First-principles data

[DFT-r2SCAN] Bi3 O7 P1 in C2/m, monoclinic: energy separation ΔE to the next valence band = 0.13 eV
[DFT-r2SCAN] Er2Mo2C3 in C2/m: Im ε_inter at ħω = 0.5 eV = 50, Im ε_inter at ħω = 0.75 eV = 37, Im ε_inter at ħω = 1 eV = 35, Im ε_inter at ħω = 1.25 eV = 29, Im ε_inter at ħω = 1.5 eV = 22, Im ε_inter at ħω = 2 eV = 14
[DFT-HSE06] As4 Ba3 Sn1 in Pnma, orthorhombic: calculated min. direct gap = 1.21 eV, calculated band gap with SOC = 1.06 eV, calculated min. direct gap (incl. SOC) = 1.18 eV
[DFT-r2SCAN] Hf1 Pd8 Zn2 in C2/m, monoclinic: heat of formation = -0.54 eV atom⁻¹